{"formula": "NbPd14Sb", "sg": "P4/mmm", "xc": "r2SCAN meta-GGA", "optical dielectric constant (real part, 633 nm)": -12, "dielectric loss factor ε″ at 633 nm wavelength": 30}
{"formula": "La7Co2In2", "sg": "Cmmm", "xc": "r2SCAN meta-GGA", "optical dielectric constant (real part, 633 nm)": -0.84, "dielectric loss factor ε″ at 633 nm wavelength": 20}
{"formula": "Sc3GeN", "sg": "No. 63", "xc": "r2SCAN meta-GGA", "optical dielectric constant (real part, 633 nm)": 6.3, "dielectric loss factor ε″ at 633 nm wavelength": 13}
{"formula": "V3Ru3Rh2", "sg": "No. 47", "xc": "r2SCAN meta-GGA", "optical dielectric constant (real part, 633 nm)": 0.47, "dielectric loss factor ε″ at 633 nm wavelength": 47}
{"formula": "La2Au2Zn3", "sg": "No. 12", "xc": "r2SCAN meta-GGA", "optical dielectric constant (real part, 633 nm)": -10, "dielectric loss factor ε″ at 633 nm wavelength": 15}
{"formula": "ScPd", "sg": "No. 63", "xc": "r2SCAN meta-GGA", "optical dielectric constant (real part, 633 nm)": -4.0, "dielectric loss factor ε″ at 633 nm wavelength": 16}
{"formula": "UHO", "sg": "No. 216", "xc": "r2SCAN meta-GGA", "optical dielectric constant (real part, 633 nm)": 2.0, "dielectric loss factor ε″ at 633 nm wavelength": 4.0}
{"formula": "CaYIrGa", "sg": "Amm2", "xc": "r2SCAN meta-GGA", "optical dielectric constant (real part, 633 nm)": -4.9, "dielectric loss factor ε″ at 633 nm wavelength": 18}
{"formula": "CaY2Zn2", "sg": "No. 127", "xc": "r2SCAN meta-GGA", "optical dielectric constant (real part, 633 nm)": -7.1, "dielectric loss factor ε″ at 633 nm wavelength": 11}
{"formula": "TaPd2Au6", "sg": "No. 12", "xc": "r2SCAN meta-GGA", "optical dielectric constant (real part, 633 nm)": 8.4, "dielectric loss factor ε″ at 633 nm wavelength": 25}
{"formula": "Sr2Cu4AuSb3", "sg": "P-4m2", "xc": "r2SCAN meta-GGA", "optical dielectric constant (real part, 633 nm)": 0.58, "dielectric loss factor ε″ at 633 nm wavelength": 16}
{"formula": "Pd6AgAu2", "sg": "No. 12", "xc": "r2SCAN meta-GGA", "optical dielectric constant (real part, 633 nm)": -10, "dielectric loss factor ε″ at 633 nm wavelength": 17}
{"formula": "BaNi8P4", "sg": "No. 87", "xc": "r2SCAN meta-GGA", "optical dielectric constant (real part, 633 nm)": -4.4, "dielectric loss factor ε″ at 633 nm wavelength": 13}
{"formula": "Co4Ga3Ge", "sg": "No. 123", "xc": "r2SCAN meta-GGA", "optical dielectric constant (real part, 633 nm)": 1.6, "dielectric loss factor ε″ at 633 nm wavelength": 15}
{"formula": "Sr2Ga2Sn3", "sg": "No. 12", "xc": "r2SCAN meta-GGA", "optical dielectric constant (real part, 633 nm)": -1.0, "dielectric loss factor ε″ at 633 nm wavelength": 20}
{"formula": "TiTaN", "sg": "No. 156", "xc": "r2SCAN meta-GGA", "optical dielectric constant (real part, 633 nm)": 4.7, "dielectric loss factor ε″ at 633 nm wavelength": 21}
{"formula": "Y6InAl5", "sg": "No. 71", "xc": "r2SCAN meta-GGA", "optical dielectric constant (real part, 633 nm)": -2.7, "dielectric loss factor ε″ at 633 nm wavelength": 31}
{"formula": "NbAuZnGa", "sg": "Pmmm", "xc": "r2SCAN meta-GGA", "optical dielectric constant (real part, 633 nm)": 6.1, "dielectric loss factor ε″ at 633 nm wavelength": 15}
{"formula": "Lu5Ni19B6", "sg": "No. 191", "xc": "r2SCAN meta-GGA", "optical dielectric constant (real part, 633 nm)": -6.6, "dielectric loss factor ε″ at 633 nm wavelength": 22}
{"formula": "RhPt3Ga2", "sg": "Pmc21", "xc": "r2SCAN meta-GGA", "optical dielectric constant (real part, 633 nm)": -4.8, "dielectric loss factor ε″ at 633 nm wavelength": 26}
{"formula": "HfNiZn2", "sg": "No. 63", "xc": "r2SCAN meta-GGA", "optical dielectric constant (real part, 633 nm)": -1.0, "dielectric loss factor ε″ at 633 nm wavelength": 20}
{"formula": "Co6GeSi", "sg": "No. 123", "xc": "r2SCAN meta-GGA", "optical dielectric constant (real part, 633 nm)": 4.7, "dielectric loss factor ε″ at 633 nm wavelength": 28}
{"formula": "Cu6TiVSe8", "sg": "No. 115", "xc": "r2SCAN meta-GGA", "optical dielectric constant (real part, 633 nm)": 10, "dielectric loss factor ε″ at 633 nm wavelength": 4.9}
{"formula": "Ba2GaBiAs", "sg": "No. 11", "xc": "r2SCAN+rVV10", "optical dielectric constant (real part, 633 nm)": 7.3, "dielectric loss factor ε″ at 633 nm wavelength": 7.0}
{"formula": "RhCu6Zn", "sg": "No. 187", "xc": "r2SCAN meta-GGA", "optical dielectric constant (real part, 633 nm)": -14, "dielectric loss factor ε″ at 633 nm wavelength": 19}
{"formula": "Hf2Ni4ZnIn", "sg": "No. 164", "xc": "r2SCAN meta-GGA", "optical dielectric constant (real part, 633 nm)": -0.43, "dielectric loss factor ε″ at 633 nm wavelength": 14}
{"formula": "Hf2Ni2Cu", "sg": "No. 127", "xc": "r2SCAN meta-GGA", "optical dielectric constant (real part, 633 nm)": 0.46, "dielectric loss factor ε″ at 633 nm wavelength": 23}
{"formula": "La2Pd3ZnSi4", "sg": "No. 115", "xc": "r2SCAN meta-GGA", "optical dielectric constant (real part, 633 nm)": 2.4, "dielectric loss factor ε″ at 633 nm wavelength": 16}
{"formula": "CuAu3Al", "sg": "No. 12", "xc": "r2SCAN meta-GGA", "optical dielectric constant (real part, 633 nm)": -14, "dielectric loss factor ε″ at 633 nm wavelength": 9.5}
{"formula": "RaCaAs2", "sg": "No. 187", "xc": "r2SCAN+rVV10", "optical dielectric constant (real part, 633 nm)": 10, "dielectric loss factor ε″ at 633 nm wavelength": 4.1}
{"formula": "SrZn7Al5", "sg": "No. 44", "xc": "r2SCAN meta-GGA", "optical dielectric constant (real part, 633 nm)": -26, "dielectric loss factor ε″ at 633 nm wavelength": 34}
{"formula": "YNiCuAl", "sg": "No. 160", "xc": "r2SCAN meta-GGA", "optical dielectric constant (real part, 633 nm)": -4.5, "dielectric loss factor ε″ at 633 nm wavelength": 13}